Calculated properties

We ran r²SCAN+rVV10 on W2RhNi [Pmm2] and found that its atomic volume is 13.8 Å³/atom. When Fe5Sn [P-3m1] is calculated with hybrid DFT (HSE06), the ΔE_f is -0.01 eV/atom. We ran r²SCAN+rVV10 on ordered Hf0.5Zr0.5SSe [C2/m] and found that its theoretical minimum direct energy gap is 0.768 eV. When SrCu2SiSe2Te2 [C2] is calculated with DFT-PBEsol, the theoretical band gap is 0.65 eV.